Simulation summary

a single N adatom on bare GaAs(110)
functional: GGA-PBEsol
remark: not checked against measurements; the adatom is metastable, as it's lower once it enters or rearranges the surface
E_ad, free-atom reference (negative for exothermic adsorption): -3.308 eV

amorphous Si3N4 with 4.3 NH2 and 4.3 NH per nm², etch step (*N)3Si(NH2) + HCl(g) → (*N)2SiCl(NH2) + *NH (HCl breaking the Si-N back bond), at a site where one Si atom starts bonded to N at 1.73, N at 1.73, N at 1.79, N at 1.79 Å, 1.16 nm² cell
functional: r2SCAN+rVV10
remark: this method missed its lab check on barriers; a higher saddle may lie on the way; its edge-sharing tetrahedra may be unusually reactive; one patch of a glass that a learned potential made; one site of one small amorphous model; the saddle covers only a later part of the step; the saddle covers only part of the step; the surface is metastable, as it has a lower form
transition-state energy relative to the final state, E_TS − E_FS: 0.05 eV

NbB2 (space group P6/mmm), Pt on Nb's site
functional: RPBE on r2SCAN geometries
remark: not checked against measurements
defect formation energy of dissolved Pt, chemical potentials fixed by bulk Pt and bulk Nb: 3.63 eV

cubic Ir (iridium) (space group Fm3̄m, no. 225), brittle cleavage on a (111) plane containing an interstitial hydrogen layer, 2 H per primitive in-plane unit cell (planar density 31.27 × 10¹⁴ cm⁻²), electrically neutral cell, fracture plane between layers originally 2.22 Å apart
functional: r2SCAN+rVV10 on r2SCAN geometries
remark: the guests by themselves already part the crystal
change in relaxed work of separation per H atom (bulk-to-surface segregation energy, negative if embrittling): -1.19 eV
relative change in relaxed work of separation with respect to the pure crystal: -100.8 %

GaN (space group F-43m), cleavage on the (110) plane, cut between atomic planes 1.59 Å apart, with Ga and N outermost on both sides
functional: r²SCAN
remark: on a k-mesh that may miss the band edges
calculated E_g with the two halves rigidly pulled apart by 0.15 Å: 2.05 eV
calculated E_g with the two halves rigidly pulled apart by 0.3 Å: 1.97 eV
calculated E_g with the two halves rigidly pulled apart by 0.45 Å: 1.88 eV
calculated E_g with the two halves rigidly pulled apart by 0.52 Å: 1.83 eV
calculated E_g with the two halves rigidly pulled apart by 0.6 Å: 1.78 eV
calculated E_g with the two halves rigidly pulled apart by 0.8 Å: 1.67 eV

H-covered Ge(111), reaction GeH3SiH3(g) + H* → GeH3* + SiH4(g) (exchange with a surface group; the molecule's Ge atom gives one of its own H atoms to the leaving group, and takes the surface's) at a surface Ge atom, 1.25 nm² cell
functional: r2SCAN+rVV10
remark: not checked against measurements
activation energy from the adsorbed state: 1.46 eV
TS energy vs. separated reactants: 1.26 eV
reverse barrier height with respect to the products in their adsorbed state: 1.80 eV
overall energy barrier including desorption (largest rise from any state to a later one): 1.46 eV

(101)-oriented α-cristobalite SiO₂ with 4.9 × 10¹⁴ surface OCH₃ groups/cm², Al atom (in AlCl2; bonded to 2 Cl, and to 2 O of the surface) of reacted AlCl3 (split into AlCl2 (on O) and CH3Cl (with CH3 from the slab, with no bond to the surface)), θ = 0.61 nm⁻²
functional: r2SCAN on r2SCAN+rVV10 geometries
remark: other products may be lower
Bader charge on Al in the ground state: 2.45 e
Bader atomic charge q(Al) in the core-hole final state, hole charge counted: 2.77 e
adsorbate Bader electron gain in the core-hole state (overstates charge transfer): 0.27

amorphous In-Ga-Zn oxide (In:Ga:Zn = 3:2:1), In atom (bonded to 6 O; 3.30 Å from the defect) at an O vacancy holding two H (charge 0; as two H on metals; the missing O was bonded to 1 In, 1 Ga and 1 Zn; nearest metals Ga at 1.8 Å, Zn at 1.9 Å, In at 2.2 Å, Ga at 3.2 Å and Ga at 3.5 Å)
functional: r²SCAN
remark: such values missed their lab check, which had only other elements; a learned potential made the glass; the sign means little, as η is near 1
C_Q (e²qQ/h) of ¹¹⁵In: -227 MHz
electric field gradient asymmetry parameter: 0.94

short-circuited Al(001)/BaTiO₃(001)/Al(001) capacitor with a tetragonal P4mm film, 17 cation planes thick, ending in BaO, fcc Al strained to fit the film, started as one domain, polarity named as it started, planes counted from the interface that the polarization points away from
functional: r2SCAN+rVV10
remark: not checked against measurements; the film split into two opposed domains, so its polarization and field are only means; an electrode reconstructed
out-of-plane polar displacement of cations relative to anions in cation layer 1: 0.52 Å
out-of-plane polar displacement of cations relative to anions in cation layer 2: 0.19 Å
out-of-plane polar displacement of cations relative to anions in cation layer 3: 0.16 Å
out-of-plane polar displacement of cations relative to anions in cation layer 4: 0.16 Å
out-of-plane polar displacement of cations relative to anions in cation layer 5: 0.12 Å
out-of-plane polar displacement of cations relative to anions in cation layer 6: 0.13 Å

chlorine interstitial defect in a-Ga-Zn-O, Ga/Zn = 1/1, average over sites, Fermi energy at the conduction band bottom, with respect to ½Cl₂
functional: DD-PBE0
remark: a learned potential made the glass; not checked against measurements
E^f (q = -1): -1.96 eV

Si vacancy near the Al₂O₃/Si(001) interface, 3.0 Å into the Si from interface 2, the lower (001) face of Si against Al2O3, at a site bonded to 4 Si
functional: HSE
remark: one site in one model
total spin magnetization in charge state -2: 0.00 μ_B
minimum Si–Si distance across the vacancy (q = -2): 2.67 Å

a-Al₂O₃ with Pt(111) top and bottom electrodes, O atom (bonded to 2 Al at 1.74 to 1.75 Å and 1 Pt at 2.07 Å; 1.9 Å into the amorphous Al2O3 from the electrode's outer plane) in a stack
functional: PBEsol ΔSCF on r2SCAN geometries
remark: atoms' shifts narrowly missed their lab check; one small model of the interface; the oxide's binding energies are probably too high
O 1s core-electron binding energy (CEBE) from the Fermi level, with one-line calibration to experiment: 529.78 eV

one Kr atom on free-standing monolayer h-BN with a 13-atom hole (the three rings about one B) whose 9 rim atoms each carry one H
functional: r2SCAN+rVV10
remark: r2SCAN+rVV10 missed its lab check on the few such cases measured
energy of physisorption (negative if energetically favourable): -0.176 eV

cubic yttria, Ruᵢ migration, path: the lowest for long-range travel, charge +1
functional: r²SCAN
remark: a change of spin could lower the barrier; not checked against measurements
migration barrier: 2.32 eV
migration volume (positive if pressure raises the barrier): 4.6 Å^3

reaction CH₃C(O)₂CHC(O)O* + O* → CH₃C(O)₂CC(O)O* + OH* on the Rh(100) surface
functional: RPBE//rev-vdW-DF2
remark: not checked against measurements
ΔE of reaction with adsorbates at infinite separation: -0.08 eV

clean monoclinic ZrO₂(001), ordered monolayer of C6H6O (R-OH → RO* + H*, R = phenyl, H* on a surface anion), grafting density 3.73 molecules/nm², 1 per simulation cell
functional: BEEF-vdW on rev-vdW-DF2 geometries
remark: this kind of calculation missed its lab check; such changes were mostly too negative; the surface may rebuild to a lower form
surface-dipole contribution to the work function change on coating (vacuum-level step, no band bending): -0.64 eV

bare monoclinic HfO2(001), surface Hf atom (bonded to 5 O, and to O of the adsorbate; 0.8 Å below the adsorbate-free surface's top heavy atom) beside adsorbed atomic O, coverage 0.95 per nm²
functional: PBEsol ΔSCF on r2SCAN+rVV10 geometries
remark: its lab check passed, but had no case like this; the surface is metastable, as it has a lower form; less sure for a transition metal in a compound
E_B(Hf 4f7/2) − E_B(substrate Hf 4f7/2): 0.13 eV

bilayer model 2 of a-SiO₂ on top of a-InGaZnO₄, In atom (bonded to 4 O at 2.03 to 2.22 Å; 2.9 Å from the defect's centre; 5.7 Å into the amorphous InGaZnO4 from the other interface) at an O vacancy with added Cl (charge +1; 6.4 Å into the amorphous InGaZnO4 from the interface) in a stack
functional: HSE06 ΔSCF
remark: atoms' shifts narrowly missed their lab check; one small model of the interface; includes a wider rearrangement of the stack
In 3d core-level shift relative to the same atom in the defect-free structure: -0.15 eV

reaction 3 MoBr4(g) + 5 SiH3CH3(g) → Mo3Si(s) + 4 SiHBr3(g) + 11/2 H2(g) + 5 CH3(g)
functional: ωB97M-V with measured sublimation enthalpies and rev-vdW-DF2's formation energy of the solid
remark: this method missed its lab check
change in enthalpy on reaction, ΔH, at 298 K: -0.70 eV

amorphous In-Ga oxide (In:Ga = 1:5), Ga atom (bonded to 4 O at 1.81 to 1.90 Å), defect-free, quenched sample 7
functional: LAK on r2SCAN geometries
remark: such values missed their lab check; a learned potential made the glass
C_Q(⁷¹Ga): 15.5 MHz

europium-doped tetragonal HfO₂ (space group P42/nmc) with Eu on 18.8% of its cation sites and compensating vacancies on 4.69% of its O sites, fully relaxed, single Hf₂₆Eu₆O₆₁ SQS
functional: r2SCAN+rVV10
remark: the tetragonal cell is distorted, and is tetragonal only on average; the atoms moved further after the cell was relaxed, which leaves some stress; nearer to cubic than to tetragonal
effective number of nearest neighbors of Eu: 7.4
mean interatomic distance from Eu to its bonded neighbors: 2.369 Å
effective number of nearest neighbors of Hf: 6.7
mean interatomic distance from Hf to its bonded neighbors: 2.133 Å
effective number of nearest neighbors of O: 3.4
mean interatomic distance from O to its bonded neighbors: 2.158 Å

Sn-alloyed polar Pca2₁ Hf₀.₅Zr₀.₅O₂ with Sn on 6.25% of cation sites, 0% biaxially strained (001) film, disorder represented by a single Hf₁₅Zr₁₅Sn₂O₆₄ SQS, concerted polarization flip, polar and spacer layers exchanging roles
functional: r²SCAN
remark: the same calculation in r2SCAN+rVV10 missed its lab check; real films switch at far lower fields
intrinsic coercive field from the maximum slope of the switching path, forward: 13.1 MV/cm
intrinsic switching field from the maximum slope of the energy path, backward: 13.0 MV/cm

splitting of surface-bound AlH(CH₃)₂ into surface-bound Al(CH₃)₂ and H on the Al/Ir-terminated (110) face of IrAl already carrying 9.8 adsorbed fluorine atoms per square nanometer, 1.02 nm² surface supercell
functional: rev-vdW-DF2
remark: this method missed its lab check on clean surfaces' barriers; the surface itself rearranges; the layer rearranges into a higher form than its reference, and a lower one may exist; an adsorbed state may be short-lived; it may split as it lands; the layer has a lower arrangement that the search missed; the saddle has no imaginary mode on a rigid slab; the search may have missed a lower arrangement of the layer; may include a further rebuilding of the surface
activation energy from the adsorbed reactant: 0.31 eV

5-atom Bi nanocluster on the CH₃-capped Si(111) surface, one CH₃ per top Si atom, no chemical reaction with the support
functional: rev-vdW-DF2
remark: the same calculation in r2SCAN+rVV10 missed its lab check
flat-lying to heaped or upright conversion energy: -0.83 eV